Formula	Symmetry	Case	Theory	Remark	Result
MgFeF6	#148	-	SOGGA11	doubtful: the average over energy may be far from the value at the Fermi level itself, and can even change the other way	DOS near EF (about ±0.2 eV) 0.967 states/eV per atom
In4SSe	#12	-	HSE06	-	DOS near EF (about ±0.2 eV) 0.223 states/eV per atom
RbReCl6	#148	-	optB88-vdW	-	DOS near EF (about ±0.2 eV) 0.604 states/eV per atom; spin polarization near the Fermi level 99.99 %; highest spin moment of any atom 1.536 μ_B
CaLa2Mg	#99	-	HISS	-	DOS near EF (about ±0.2 eV) 1.013 states/eV per atom; mean magnitude of the group velocity on the Fermi surface 2.908 10⁵ m/s
SrCu2In2	#139	-	PBEsol	-	DOS near EF (about ±0.2 eV) 0.498 states/eV per atom
Zr2NbC2	C2/c	-	r²SCAN+SOC	-	DOS near EF (about ±0.2 eV) 0.395 states/eV per atom
BaPd2Cu3	#191	constrained to the BaNi2Cu3 lattice	SG4	-	DOS near EF (about ±0.2 eV) 0.283 states/eV per atom
Au3In	#59	-	r²SCAN+D3(BJ)-ATM	-	DOS near EF (about ±0.2 eV) 0.289 states/eV per atom
Na2NiZnO4	#10	-	r2SCAN	-	DOS near EF (about ±0.2 eV) 0.266 states/eV per atom
V2CGe	R3m	-	BLYP	-	DOS near EF (about ±0.2 eV) 0.742 states/eV per atom; mean magnitude of the group velocity on the Fermi surface 2.768 10⁵ m/s; ΔE relative to P63/mmc 38.81 meV/atom
NiAgCu2	#119	-	PBEsol	-	DOS near EF (about ±0.2 eV) 0.480 states/eV per atom; mean magnitude of the group velocity on the Fermi surface 5.734 10⁵ m/s; Voigt–Reuss–Hill shear modulus 50.07 GPa; E_Hill 136.4 GPa; C11 197.6 GPa; C12 149.2 GPa
Ti2PdAg	Fm-3m	on the lattice of Sc2PdAg	LDA	-	DOS near EF (about ±0.2 eV) 1.805 states/eV per atom; mean magnitude of the group velocity on the Fermi surface 2.115 10⁵ m/s; spin polarization near the Fermi level 3.27 %; highest spin moment of any atom 0.056 μ_B
GaAl5	#187	-	LDA	-	DOS near EF (about ±0.2 eV) 0.363 states/eV per atom
2H-NbSe2	#194	+4.5% biaxial strain in (0001), no Poisson relaxation	HISS	-	DOS near EF (about ±0.2 eV) 0.890 states/eV per atom
Ta2W	#12	-	r2SCAN	-	DOS near EF (about ±0.2 eV) 0.889 states/eV per atom
PtCuAl	P-3m1	-	r2SCAN	-	DOS near EF (about ±0.2 eV) 0.293 states/eV per atom; free-carrier plasma energy averaged over all directions 7.687 eV; basal-plane Drude plasma energy ħω_p 7.815 eV; c-axis Drude plasma frequency 7.424 eV; direction-averaged resistivity scaling figure of merit (ρ0λ) 8.646 10⁻¹⁶ Ω m²; product of resistivity and electron mean free path in the ab plane 8.310 10⁻¹⁶ Ω m²